First-principles data

1. As3 Bi1 Rh6 Sb1 (P-6m2): r²SCAN net magnetic moment 0.00 μB/atom
2. Pd1 S2 Se2 Zr1 (P-3m1): r2SCAN+rVV10 Debye mean of the sound speeds 2.09 km/s, highest sound speed in any direction 5.06 km/s, lowest sound speed in any direction 1.38 km/s, acoustic impedance of a polycrystal 18.9 MRayl, least lattice thermal conductivity at 300 K by Cahill's model 0.53 W/(m K)
3. Ba(N3)2 (R-3m): r²SCAN static dielectric constant 7.8; vs measured: Ba(N3)2 (P21/m): static permittivity = 7.7
4. double perovskite tricalcium tungstate: HSE electronic permittivity 3.79, lowest optical vibration at Γ 77 cm⁻¹, highest vibration at Γ, with the longitudinal shift 830 cm⁻¹
5. RbAsH2 (Pc): GGA-PBEsol volume 19.9 Å³/atom
6. Li1 Pt1 Sb1 (P42/mmc): r²SCAN formation energy -0.72 eV/atom
7. CuInGe2P4 (I-4): a calculation of effective masses (r2SCAN on HSE06's structure, without spin-orbit coupling) mean hole mass 0.38 mₑ, density-of-states mass of the electrons 0.40 mₑ, electron mass in the lightest direction 0.24 mₑ, electron mass in the heaviest direction 0.26 mₑ, electrons' distance to the next band at their edge 0.15 eV, density-of-states mass of the holes 0.42 mₑ
8. Br2 F1 K1 (Pmc21), gap: HSE06, wavelength: 589, thickness: 500: r2SCAN with independent particles and HSE06's gap, at long wavelengths long-wave refractive index by independent particles 1.79, long-wave birefringence by independent particles 0.405